According to r²SCAN on r²SCAN+rVV10 geometries, a vacuum-separated Hf₀.₅Zr₀.₅O₂ (112) slab containing 8 cation planes and constructed from the tetragonal structure (space group P42/nmc) (indexed on a 3.6 × 3.6 × 5.2 Å cell, Hf and Zr in alternate planes, with 2 H2O taken up on each face per 37 Å² cell) (remark: the same calculation in r2SCAN+rVV10 missed its lab check; it may have no barrier to the lower form; only metastable) has a surface energy (mean of both faces, relative to the crystal and free H2O at 0 K) of 0.16 J/m2.